Simulation summary

| formula | system | theory | remark | result |
|---|---|---|---|---|
| dissociation of adsorbed CHOH to adsorbed COH and H on Sc/Si-terminated ScSi(010) (unit cell with c < a < b) | - | harmonic transition-state theory on r2SCAN+rVV10//rev-vdW-DF2 | the same calculation in rev-vdW-DF2 missed its lab check on barriers | log10 of the forward rate constant in s⁻¹ (200 °C) 3.8; log10 of the forward rate constant in s⁻¹ (300 °C) 5.5; log10 of the forward rate constant in s⁻¹ (400 °C) 6.7 |
| SiBrCH₃* → CH₃* + SiBr* on Si-terminated tetragonal WSi₂(112) | - | harmonic transition-state theory on RPBE//rev-vdW-DF2 | a much lower path may exist | log10 of the forward rate constant in s⁻¹ (200 °C) -1.9; log10 of the forward rate constant in s⁻¹ (300 °C) 0.6; log10 of the forward rate constant in s⁻¹ (400 °C) 2.4; log10 of the backward rate constant in s⁻¹ (300 °C, per site at unit coverages) -1.9 |
| surface reaction NH* + O* → OH* + N* on the Ru(101̄1) surface | - | harmonic transition-state theory on r2SCAN+rVV10//rev-vdW-DF2 | the same calculation in rev-vdW-DF2 missed its lab check on barriers | log10 of the forward rate constant in s⁻¹ (200 °C, per site at unit coverages) -1.7; log10 of the forward rate constant in s⁻¹ (300 °C, per site at unit coverages) 0.9; log10 of the forward rate constant in s⁻¹ (400 °C, per site at unit coverages) 2.7; log10 of the backward rate constant in s⁻¹ (300 °C, per site at unit coverages) 4.7 |
| the reaction Mo((CH3)3CN)2(N(CH3)2)2* → Mo(CH3C(CH2)(CH3)N)((CH3)3CN)(N(CH3)2)2* + H* on Mo(110) precovered with 9.1 H per nm² | 1.75 nm² cell | harmonic transition-state theory on rev-vdW-DF2 | this method missed its lab check on clean surfaces' barriers; may be too fast, as any rise to the separated fragments isn't counted | log10 of the forward rate constant in s⁻¹ (200 °C) 4.0; log10 of the forward rate constant in s⁻¹ (300 °C) 5.5; log10 of the forward rate constant in s⁻¹ (400 °C) 6.5; log10 of the reaction probability per collision from the gas (300 °C, if the layer doesn't block it) 0.0 |
| reaction tmeda* → CH3N(CH3)CH2CHN(CH3)CH3* + H* on Al/Ni-terminated NiAl(110) | tmeda: tetramethylethylenediamine | harmonic transition-state theory on rev-vdW-DF2 | this method missed its lab check on barriers | log10 of the forward rate constant in s⁻¹ (200 °C) 2.1; log10 of the forward rate constant in s⁻¹ (300 °C) 4.1; log10 of the forward rate constant in s⁻¹ (400 °C) 5.5; log10 of the backward rate constant in s⁻¹ (300 °C, per site at unit coverages) 5.2; log10 of the reaction probability per collision from the gas (300 °C) -2.9 |
| the reaction CHNH2* → CHNH* + H* on Ni(111) | - | harmonic transition-state theory on r2SCAN+rVV10//rev-vdW-DF2 | the same calculation in rev-vdW-DF2 missed its lab check on barriers | log10 of the forward rate constant in s⁻¹ (200 °C) 4.6; log10 of the forward rate constant in s⁻¹ (300 °C) 6.2; log10 of the forward rate constant in s⁻¹ (400 °C) 7.3; log10 of the backward rate constant in s⁻¹ (300 °C, per site at unit coverages) 1.0 |
| reaction NH₂* + O* → NH* + OH* on the Al/Sc-terminated Al₃Sc(111) surface | - | harmonic transition-state theory on optB88-vdW//rev-vdW-DF2 | the same calculation in rev-vdW-DF2 missed its lab check on barriers | log10 of the forward rate constant in s⁻¹ (200 °C, per site at unit coverages) 2.6; log10 of the forward rate constant in s⁻¹ (300 °C, per site at unit coverages) 4.4; log10 of the forward rate constant in s⁻¹ (400 °C, per site at unit coverages) 5.7; log10 of the backward rate constant in s⁻¹ (300 °C, per site at unit coverages) 8.9 |
| the reaction SiClI3* → SiI3* + Cl* on Si-terminated NbSi2(10-12) | - | harmonic transition-state theory on optB88-vdW//rev-vdW-DF2 | the same calculation in rev-vdW-DF2 missed its lab check on barriers; the path may rise further; only an estimate, as no saddle converged | log10 of the forward rate constant in s⁻¹ (200 °C) 10.8; log10 of the forward rate constant in s⁻¹ (300 °C) 11.1; log10 of the forward rate constant in s⁻¹ (400 °C) 11.3; log10 of the backward rate constant in s⁻¹ (300 °C, per site at unit coverages) -0.8; log10 of the reaction probability per collision from the gas (300 °C) 0.0 |
| dissociation step *Ir(CH₂CHCH₂)(CO)₂ → *Ir(CO)₂ + *CH₂CHCH₂ on the (110) facet of IrAl terminated by both Al and Ir | - | harmonic transition-state theory on r2SCAN+rVV10//rev-vdW-DF2 | the same calculation in rev-vdW-DF2 missed its lab check on barriers | log10 of the forward rate constant in s⁻¹ (200 °C) 2.8; log10 of the forward rate constant in s⁻¹ (300 °C) 4.6; log10 of the forward rate constant in s⁻¹ (400 °C) 6.0; log10 of the backward rate constant in s⁻¹ (300 °C, per site at unit coverages) 2.8 |
| reaction Al(hfac)(CH3)* → Al(CH3)* + hfac* on Rh(111) | hfac: hexafluoroacetylacetonate | harmonic transition-state theory on r2SCAN+rVV10//rev-vdW-DF2 | the same calculation in rev-vdW-DF2 missed its lab check on barriers; the slab's lower magnetic state isn't used | log10 of the forward rate constant in s⁻¹ (200 °C) -0.7; log10 of the forward rate constant in s⁻¹ (300 °C) 1.9; log10 of the forward rate constant in s⁻¹ (400 °C) 3.6; log10 of the backward rate constant in s⁻¹ (300 °C, per site at unit coverages) 11.2 |
| the reaction Mo(PF3)4* → Mo(PF3)3* + PF3* on Si-terminated Mo3Si(110) | - | harmonic transition-state theory on rev-vdW-DF2 | this method missed its lab check on barriers | log10 of the forward rate constant in s⁻¹ (200 °C) 5.1; log10 of the forward rate constant in s⁻¹ (300 °C) 6.8; log10 of the forward rate constant in s⁻¹ (400 °C) 8.0; log10 of the backward rate constant in s⁻¹ (300 °C, per site at unit coverages) -5.1 |
| MoO(NH)(OH)Cl₂* → MoO(NH)(OH)Cl* + Cl* on the Mo/N-terminated β-Mo₂N(001) surface | - | harmonic transition-state theory on r2SCAN+rVV10//rev-vdW-DF2 | the same calculation in rev-vdW-DF2 missed its lab check on barriers | log10 of the forward rate constant in s⁻¹ (200 °C) 12.2; log10 of the forward rate constant in s⁻¹ (300 °C) 12.3; log10 of the forward rate constant in s⁻¹ (400 °C) 12.4; log10 of the backward rate constant in s⁻¹ (300 °C, per site at unit coverages) 4.4 |
| reaction Al(C2H5)3* → Al(C2H5)2* + C2H5* on Al-terminated θ-CuAl2(001) precovered with 1.1 dmap per nm² | 1.83 nm² cell, dmap: 1-dimethylamino-2-propoxide | harmonic transition-state theory on optB88-vdW//rev-vdW-DF2 | the same calculation in rev-vdW-DF2 missed its lab check on clean surfaces' barriers; it may split as it lands; the saddle has no imaginary mode on a rigid slab; the saddle is mainly another motion than the bond's breaking; may be too fast, as any rise to the separated fragments isn't counted | log10 of the forward rate constant in s⁻¹ (200 °C) 8.7; log10 of the forward rate constant in s⁻¹ (300 °C) 9.3; log10 of the forward rate constant in s⁻¹ (400 °C) 9.7 |
| cyclo[CH₂CH₂CH₂CH₂CH₂CH₂]* → cyclo[CH₂CH₂CH₂CH₂CH₂CH]* + H* on Si-terminated tetragonal MoSi₂(112) | - | harmonic transition-state theory on RPBE//rev-vdW-DF2 | the reactant is unbound in this method, so this means little | log10 of the forward rate constant in s⁻¹ (200 °C) -1.6; log10 of the forward rate constant in s⁻¹ (300 °C) 0.8; log10 of the forward rate constant in s⁻¹ (400 °C) 2.5 |
| cyclo[CH₂CH₂CH₂CHCH₂CH₂CHCH]* → cod* + H* on Cu(111) | cod: 1,5-cyclooctadiene | harmonic transition-state theory on r2SCAN+rVV10//rev-vdW-DF2 | the same calculation in rev-vdW-DF2 missed its lab check on barriers | log10 of the forward rate constant in s⁻¹ (200 °C) 7.7; log10 of the forward rate constant in s⁻¹ (300 °C) 8.7; log10 of the forward rate constant in s⁻¹ (400 °C) 9.4; log10 of the backward rate constant in s⁻¹ (300 °C, per site at unit coverages) 5.9 |
| N-transfer step from adsorbed N₂O to the Co(0001) surface, N₂O* → NO* + N* | - | harmonic transition-state theory on optB88-vdW//rev-vdW-DF2 | the same calculation in rev-vdW-DF2 missed its lab check on barriers | log10 of the forward rate constant in s⁻¹ (200 °C) 9.4; log10 of the forward rate constant in s⁻¹ (300 °C) 10.0; log10 of the forward rate constant in s⁻¹ (400 °C) 10.4; log10 of the backward rate constant in s⁻¹ (300 °C, per site at unit coverages) -5.1; log10 of the reaction probability per collision from the gas (300 °C) -0.1 |
| H-transfer step from adsorbed IrH(CO)₂ to the Ir(111) surface, IrH(CO)₂* → Ir(CO)₂* + H* | - | harmonic transition-state theory on r2SCAN+rVV10//rev-vdW-DF2 | the same calculation in rev-vdW-DF2 missed its lab check on barriers | log10 of the forward rate constant in s⁻¹ (200 °C) 10.9; log10 of the forward rate constant in s⁻¹ (300 °C) 11.1; log10 of the forward rate constant in s⁻¹ (400 °C) 11.4; log10 of the backward rate constant in s⁻¹ (300 °C, per site at unit coverages) 11.3 |
| the reaction Ta(NH2)I3* → Ta(NH2)I2* + I* on N-terminated ε-TaN(10-11) | - | harmonic transition-state theory on RPBE//rev-vdW-DF2 | further bonds break past the saddle | log10 of the forward rate constant in s⁻¹ (200 °C) 12.2; log10 of the forward rate constant in s⁻¹ (300 °C) 12.2; log10 of the forward rate constant in s⁻¹ (400 °C) 12.2; log10 of the backward rate constant in s⁻¹ (300 °C, per site at unit coverages) 5.1 |
| the reaction cyclo[C(CH2CH3)(Si)CHCHCHCH]* → (EtCp)* + Si* on Si-terminated CoSi2(111) | - | harmonic transition-state theory on optB88-vdW//rev-vdW-DF2 | the same calculation in rev-vdW-DF2 missed its lab check on barriers | log10 of the forward rate constant in s⁻¹ (200 °C) 5.1; log10 of the forward rate constant in s⁻¹ (300 °C) 6.5; log10 of the forward rate constant in s⁻¹ (400 °C) 7.4; log10 of the backward rate constant in s⁻¹ (300 °C, per site at unit coverages) 7.6 |
| loss of one H atom from adsorbed AlHI₂ to the surface, forming AlI₂* and H*, on Al-terminated Al₃Ti(110) | - | harmonic transition-state theory on optB88-vdW//rev-vdW-DF2 | the same calculation in rev-vdW-DF2 missed its lab check on barriers | log10 of the forward rate constant in s⁻¹ (200 °C) 9.4; log10 of the forward rate constant in s⁻¹ (300 °C) 10.2; log10 of the forward rate constant in s⁻¹ (400 °C) 10.7; log10 of the backward rate constant in s⁻¹ (300 °C, per site at unit coverages) 10.3; log10 of the reaction probability per collision from the gas (300 °C) 0.0 |
| SiI* → I* + Si* on the Si-terminated (101̄2) surface of TaSi₂ | - | harmonic transition-state theory on optB88-vdW//rev-vdW-DF2 | the same calculation in rev-vdW-DF2 missed its lab check on barriers; the saddle is mainly another motion than the bond's breaking | log10 of the forward rate constant in s⁻¹ (200 °C) 7.4; log10 of the forward rate constant in s⁻¹ (300 °C) 8.2; log10 of the forward rate constant in s⁻¹ (400 °C) 8.8 |
| dissociation step *Co(C₂H₄)Cl → *CoCl + *C₂H₄ on the (110) facet of CoAl terminated by both Al and Co | - | harmonic transition-state theory on optB88-vdW//rev-vdW-DF2 | the same calculation in rev-vdW-DF2 missed its lab check on barriers | log10 of the forward rate constant in s⁻¹ (200 °C) 9.4; log10 of the forward rate constant in s⁻¹ (300 °C) 10.2; log10 of the forward rate constant in s⁻¹ (400 °C) 10.8 |
| the reaction CH2OH* → CHOH* + H* on Si-terminated IrSi(011) (axes b < a < c) | - | harmonic transition-state theory on RPBE//rev-vdW-DF2 | - | log10 of the forward rate constant in s⁻¹ (200 °C) 9.1; log10 of the forward rate constant in s⁻¹ (300 °C) 9.9; log10 of the forward rate constant in s⁻¹ (400 °C) 10.4; log10 of the backward rate constant in s⁻¹ (300 °C, per site at unit coverages) 10.2 |
| breakdown of COH already adsorbed on Al-terminated RuAl(100) into OH* and adsorbed C | - | harmonic transition-state theory on r2SCAN+rVV10//rev-vdW-DF2 | the same calculation in rev-vdW-DF2 missed its lab check on barriers | log10 of the forward rate constant in s⁻¹ (200 °C) 12.7; log10 of the forward rate constant in s⁻¹ (300 °C) 12.7; log10 of the forward rate constant in s⁻¹ (400 °C) 12.8; log10 of the backward rate constant in s⁻¹ (300 °C, per site at unit coverages) -0.1 |
| loss of one H atom from adsorbed SiH₃F to the Si/Ti-terminated Ti₅Si₃(0001) surface, leaving SiH₂F* and H* | - | harmonic transition-state theory on r2SCAN+rVV10//rev-vdW-DF2 | the same calculation in rev-vdW-DF2 missed its lab check on barriers; run without spin, with rev-vdW-DF2's change with spin added; the program warned about an electronic state; the saddle has no imaginary mode on a rigid slab; the barrier may be too low, as DFT didn't follow the whole path; it probably has a faster way to split; the saddle is mainly another motion than the bond's breaking | log10 of the forward rate constant in s⁻¹ (200 °C) 7.3; log10 of the forward rate constant in s⁻¹ (300 °C) 8.3; log10 of the forward rate constant in s⁻¹ (400 °C) 9.0; log10 of the backward rate constant in s⁻¹ (300 °C, per site at unit coverages) -0.4 |
| elementary step CNH* → NH* + C* on RhAl(110) with mixed Al/Rh termination | - | harmonic transition-state theory on r2SCAN+rVV10//rev-vdW-DF2 | the same calculation in rev-vdW-DF2 missed its lab check on barriers | log10 of the forward rate constant in s⁻¹ (200 °C) -9.8; log10 of the forward rate constant in s⁻¹ (300 °C) -6.2; log10 of the forward rate constant in s⁻¹ (400 °C) -3.7; log10 of the backward rate constant in s⁻¹ (300 °C, per site at unit coverages) 1.5 |
| the reaction CH3N(CH2)NH2* + O* → CH3N(CH)NH2* + OH* on W(110) | - | harmonic transition-state theory on RPBE//rev-vdW-DF2 | - | log10 of the forward rate constant in s⁻¹ (200 °C, per site at unit coverages) -0.4; log10 of the forward rate constant in s⁻¹ (300 °C, per site at unit coverages) 1.9; log10 of the forward rate constant in s⁻¹ (400 °C, per site at unit coverages) 3.6; log10 of the backward rate constant in s⁻¹ (300 °C, per site at unit coverages) 6.7 |
| the reaction CHNH* → CH* + NH* on Hf/N-terminated HfN(100) | - | harmonic transition-state theory on r2SCAN+rVV10//rev-vdW-DF2 | the same calculation in rev-vdW-DF2 missed its lab check on barriers; the program warned about an electronic state; a much lower path may exist | log10 of the forward rate constant in s⁻¹ (200 °C) -8.5; log10 of the forward rate constant in s⁻¹ (300 °C) -4.7; log10 of the forward rate constant in s⁻¹ (400 °C) -2.1; log10 of the backward rate constant in s⁻¹ (300 °C, per site at unit coverages) 1.0 |